Task: estimate the DFT (PBE) result for Na$_{4}$BrF$_{3}$ (#221) (remark: doubtful: the cell and its end members may not have kept one structure).
Answer: enthalpy of mixing ΔH$_{mix}$ from the Fm-3m end members NaF and NaBr 191.9 meV/atom